## HfMoAs [P-62m], (10-10) surface, 6.1 Å film
PBEsol results
surface energy σ: 2.23 J m-2